r2SCAN gives the magnesium cobalt oxide MgCo$_{2}$O$_{4}$ (Pmmn) (-3.6% biaxial strain in the (100) plane) a volume of 9.0 Å³ per atom.
MACE-MPA-0 (machine-learned potential) predicts that TiTaWCo$_{9}$ intermetallic (P4mm) has a formation energy of -0.19 eV per atom.
GW (G0W0@PBE) gives MgZnO2 (P3m1) (+3% biaxial strain in the (0001) plane) a theoretical band gap of 3.38 eV. When Mg0.5Zn0.5O (alloy) is measured, the band gap is 4.5 eV (film).
PBEsol predicts that α-Mg (+1.5% uniaxial strain along [11-20]) (remark: without LO-TO splitting) has a highest zone-center phonon frequency of 256 cm⁻¹. In the lab, unstrained Mg (hcp, P63/mmc) shows a highest zone-centre phonon of 7.23 THz, or 241 cm⁻¹ (290 K, Γ3+ mode, from force-constant fit to measured phonon data).
PBEsol gives SrTiNi$_{2}$Bi$_{2}$ intermetallic (R3m) (-1.6% biaxial strain in the (0001) plane) a density of states within about 0.2 eV of the Fermi level of 0.355 states/eV per atom, an energy relative to the unstrained cell of 5.364 meV/atom and a mean in-plane stress, positive in tension of -2.292 GPa.
HSE06@PBE predicts that Ga$_{3}$AlP$_{2}$As$_{2}$ (Amm2) has a theoretical band gap of 1.80 eV.
HSE06 predicts that InGa$_{5}$As$_{5}$Sb (P3m1) (on the lattice of InGa5P5Sb) has a theoretical band gap of 0.83 eV.
PBE gives AuAg$_{2}$In$_{2}$ intermetallic (Aea2) (remark: doubtful: it includes the strain energy of another functional's geometry) a formation energy of 0.03 eV per atom.